Crystal; Space group; Method; Remark; Result
tetragonal Al1 Mo6 Si1; P4/mmm; DFT-PBEsol; -; volume 14.9 Å³/atom
trigonal C5 Nb1 Si3 V1; P3m1; SevenNet-l3i5 (machine-learned potential); without LO-TO splitting; highest zone-center phonon frequency 830 cm-1